We ran DFT (r2SCAN) on AgPt$_2$Pd$_4$ in R$\bar{3}$m, #166 (remark: metallic, and in good metals electrons carry most of the heat) and found that its Pugh's ratio B/G is 3.36, its longitudinal sound velocity is 4.31 km s⁻¹, its transverse speed of sound is 1.99 km s⁻¹, its average sound velocity is 2.24 km s⁻¹, its Θ$_D$ is 269 K and its theoretical minimum κ$_L$ is 0.75 W m-1 K-1.
We ran DFT (r2SCAN) on C$_{19}$H$_{15}$N$_3$O in P$\bar{1}$, #2 and found that its r2SCAN-calculated gap in the absence of spin-orbit effects is 3.11 eV.
We ran DFT (r2SCAN) on ScNiRhCu in Pmmm and found that its ρλ along the worst axis is 15.5 ×10⁻¹⁶ Ω m².
When C$_8$H$_6$Cl$_2$O$_2$ in P$\bar{1}$, #2 is calculated with r²SCAN+rVV10, the C$_{24}$ is -0.5 GPa, the C$_{25}$ is 0.2 GPa, the C$_{26}$ is 0.4 GPa, the C$_{34}$ is 3.0 GPa, the C$_{35}$ is -5.7 GPa and the C$_{36}$ is 0.1 GPa.
When SnGa$_2$Pt$_8$ in C2/m, #12 is calculated with DFT (r2SCAN), the Pt–Ga nearest-neighbor distance is 2.54 Å and the Pt–Sn nearest-neighbor distance is 2.65 Å.
When PdCa$_2$SrO$_5$ in Immm, #71 is calculated with r²SCAN + SOC, the spin-splitting energy ΔE (VB) is 0.00 meV, the linear spin-splitting coefficient for holes is 0.00 eV Å, the conduction-band spin splitting Δ$_c$ is 0.00 meV and the conduction band spin splitting parameter α$_c$ is 0.00 eV Å.
When Ba4HfP4 in P-43n is calculated with r²SCAN+rVV10, the Ba 5p electron count per atom (filled states) is 6.0, the barycentre of the filled part of the Ba 5p band referenced to the valence band edge E$_v$ is -12.89 eV, the Hf 5d electron count per atom (filled states) is 3.1, the P 3p electron count per atom (filled states) is 4.6 and the barycentre of the filled part of the P 3p band referenced to the valence band edge E$_v$ is -1.10 eV.
We ran DFT (r2SCAN) on Al$_3$Fe$_2$Y in Cmcm, #63 and found that its ρλ along the worst axis is 25.7 ×10⁻¹⁶ Ω m² and its degree of spin polarization of the current is 41 %.